Simulation summary

## Li2BaSrBi2 in P-3m1
PET-OMat-S (machine-learned potential) results
remark: without LO-TO splitting
highest optical phonon frequency at Γ: 316 cm-1

## Ni$_{3}$Co in P4/mmm, #123
MEAM (force field) results
remark: without LO-TO splitting
highest optical phonon frequency at Γ: 316 cm-1

## AgBSe$_{2}$ in I$\bar{4}$2d, #122
PET-MAD-S 1.6+D3(BJ) (machine-learned potential) results
remark: without LO-TO splitting
highest optical phonon frequency at Γ: 576 cm-1

## TaTi$_{5}$ in P$\bar{6}$2m, #189
PBEsol results
remark: without LO-TO splitting
highest optical phonon frequency at Γ: 274 cm-1